| Formula | Method | Remark | Result |
|---|---|---|---|
| dissociation step *COOH → *CO + *OH on the (0001) facet of Ru | harmonic transition-state theory on rev-vdW-DF2 | this method missed its lab check on barriers | log10 of the forward rate constant in s⁻¹ at 200 °C 9.2; log10 of the forward rate constant in s⁻¹ at 300 °C 10.0; log10 of the forward rate constant in s⁻¹ at 400 °C 10.6; log10 of the reverse rate constant in s⁻¹ at 300 °C, per site at unit coverages 1.5 |
| reaction Mo((CH3)3CN)2Cl2* + Zn(C2H5)2* → Mo((CH3)3CN)2Cl* + Zn(C2H5)2Cl* on Mo(110) | harmonic transition-state theory on r2SCAN+rVV10//rev-vdW-DF2 | the same calculation in rev-vdW-DF2 missed its lab check on barriers; close to its periodic image, so may depend on the cell's size; the barrier may be far too high, as the path may not begin at the reactant's lowest pose; only an estimate, as no saddle converged; a reactant or product has no intact minimum | log₁₀(k_1/s⁻¹), forward step, per site with θ = 1 for each adsorbed reactant, T = 200 °C -0.2; log₁₀(k_1/s⁻¹), forward step, per site with θ = 1 for each adsorbed reactant, T = 300 °C 1.7; log₁₀(k_1/s⁻¹), forward step, per site with θ = 1 for each adsorbed reactant, T = 400 °C 3.1 |